Calculated properties

According to HSE06 hybrid DFT, a W interstitial defect in baddeleyite-type hafnia (charge -1, spin 1/2, about C1 symmetry, nucleus: O with 3 Hf at 2.13 to 2.21 Å and 1 W at 2.14 Å, 2.14 Å from the atom with the most spin) has a ¹⁷O A-tensor eigenvalue of smallest magnitude of 2.74 MHz, an oxygen-17 hyperfine interaction tensor eigenvalue with the middle absolute value of 5.09 MHz, a ¹⁷O HFC principal value A_ii (greatest in magnitude) of -7.63 MHz and a core-polarization contribution to the ¹⁷O isotropic hyperfine coupling constant of 1.53 MHz.